{"formula": "V_O with 2 added F near the a-Al2O3/a-In3GaZn2O8 interface", "case": "depth in a-Al2O3 = 5.2 Å, relative to interface 1", "xc": "r²SCAN", "remark": "one site in one model; a nearby site is lower; a lower state of another sort isn't counted; a lower structure may be missing; not checked against measurements", "binding energy (positive if bound) relative to 2 separate atoms of interstitial F 4.8 Å into the amorphous Al2O3, Fermi level at the VBM of amorphous In3GaZn2O8 [eV]": 2.53, "dissociation energy into 2 separate interstitial F atoms 4.8 Å into amorphous Al2O3 (positive if bound), Fermi level at midgap in amorphous In3GaZn2O8 [eV]": 2.53, "E_b (positive = bound) vs. 2 isolated interstitial F atoms 4.8 Å into a-Al2O3, E_F at the CBM of a-In3GaZn2O8 [eV]": 2.53}